DFT results

compound & symmetry & case & functional & remark & result \\
\hline
lutetium carbide (Lu2C) & R-3m & - & DFT (r2SCAN) & - & rigidity modulus 43 GPa; modulus of elasticity in tension 110 GPa \\
trinickel bis(orthophosphate) & Cmce & - & r²SCAN+U & the magnetic order is undecided & net magnetization 0.15 μB/atom \\
CsAu3Ga2 & Pnma & - & Meep, on r²SCAN & - & WGP extinction ratio at 193 nm 12.0 dB; 193 nm transmittance as a wire-grid polarizer 24 % \\
(101)-oriented CuPdSbS3 surface & P2_12_12_1 & - & r²SCAN+rVV10 & - & E_surf 0.61 J m⁻² \\
lanthanum tin selenide (La2SnSe) & R-3m & - & Meep, on r²SCAN & - & WGP extinction ratio at 365 nm 17.9 dB; 365 nm transmittance as a wire-grid polarizer 66 % \\
ZnAlSbTe & Pmn2_1 & - & hybrid DFT (HSE06) & - & calculated minimum direct band gap 2.11 eV; calculated energy gap including spin-orbit interaction 1.89 eV; crystallographic density Dx 4.86 g/cm3; signed distance to the hull of all other phases (positive above) 11 meV per atom \\
corundum-type Mg4Nb2O9 & - & - & DFT (r2SCAN) & - & ε∞ (r2SCAN) 3.80 \\
auric selenide & Fdd2 & - & at 0 K, r²SCAN+rVV10 & - & largest clamped electro-optic coefficient 7.02 pm/V; maximum clamped electro-optic figure of merit n³r 190.0 pm/V; clamped n³r/ε in the optimal direction (ε parallel to the applied field) 20.22 pm/V \\
Ba2PCl & R-3m & - & PBEsol, with HSE06's band energies & - & weighted electron mobility μ(m*_DOS/me)^(3/2) 41 cm2/V·s; electron mobility μn parallel to c (tetragonal, trigonal or hexagonal symmetry) 32 cm2/V·s \\
manganese germanide (Mn2Ge) & Fmmm & - & DFT (r2SCAN) & - & crystallographic density Dx 7.00 g/cm3; signed distance to the hull of all other phases (positive above) 101 meV per atom; energy of cohesion 3.53 eV per atom; DOS(EF) 0.55 per eV per atom \\
Mg-Ta-Ru compound MgTaRu2 & Fm-3m & - & DFT (r2SCAN) & - & rigidity modulus 96 GPa; modulus of elasticity in tension 251 GPa \\
BeCdSi2As4 & I-4 & - & DD-RSH-CAM with spin-orbit coupling & - & calculated excess of the smallest direct bandgap over the fundamental bandgap at the DD-RSH-CAM level 0.04 eV \\
cesium magnesium tungsten oxide (Cs2Mg2W3O12) & P2_13 & - & DFT (r2SCAN) & - & calculated energy band gap 5.39 eV \\
Sc2GeTe4 & C2/m & - & hybrid DFT (HSE06) & - & calculated energy band gap 0.84 eV \\
Dy2NiAs2 & P63/mmc & - & isotropic Eliashberg theory in r²SCAN & - & isotropic Eliashberg Tc (r2SCAN, SOC-corrected where applicable) 0.0 K \\
CaNi3 & R-3m & (0001) surface, sites: 1 & RPA, on RPBE's structures & - & E_ads^RPA(CO) -2.00 eV \\